DFT results

Crystal & System & Theory & Remark & Formation energy of the final state from the neutral dangling bond and gas-phase H$_2$O [eV] \\
\hline
a Ga dangling bond (backed by three N) near the interface of SiO2 on GaN(1-100) & 0.7 Å into the GaN from interface 2, total charge 0, reaction: Ga• + H2O → Ga-OH + H & r2SCAN+rVV10 & one path at one site in one model; not checked against measurements & 1.01 \\
Si dangling bond back-bonded to three O atoms near the SiO$_2$/Si(110) interface & 4.3 Å into the amorphous SiO2 from interface 2, total charge 0, reaction: Si• + H2O → Si-OH + H & HISS & one path at one site in one model; an end point may not be fully relaxed; not checked against measurements & -0.51 \\